[r2SCAN+rVV10//rev-vdW-DF2] the reaction Ru(Me-amd)2(CO)2* → Ru(Me-amd)(CO)2* + Me-amd* on Ru(10-15) precovered with 17.7 Si per nm², 1.69 nm² cell, Me-amd: N,N'-dimethylacetamidinate (remark: the same calculation in rev-vdW-DF2 missed its lab check on clean surfaces' barriers; the surface itself rearranges; the layer is metastable; DFT didn't follow the whole path; it binds differently on the clean surface; the clean surface's cell may differ in width): energy of the transition state less that on the clean surface, both relative to the gas = 3.55 eV
[r2SCAN+rVV10//rev-vdW-DF2] step MoCl4* + H* → MoCl3* + HCl* on Mo(321) with a preadsorbed H coverage of 10.8 nm⁻², simulation cell of 1.11 nm² in the surface plane (remark: the same calculation in rev-vdW-DF2 missed its lab check on clean surfaces' barriers; the layer rearranges into a higher form than its reference, and a lower one may exist; only an estimate, as no saddle converged; the clean surface's value is doubtful): energy of the transition state less that on the clean surface, both relative to the gas = 0.80 eV
[RPBE//rev-vdW-DF2] reaction (CH3)2NNH2* → N(CH3)2* + NH2* on Rh(111) precovered with 1.3 hfac per nm², 1.57 nm² cell, hfac: hexafluoroacetylacetonate (remark: the clean surface's cell may differ in width): energy of the transition state less that on the clean surface, both relative to the gas = -0.21 eV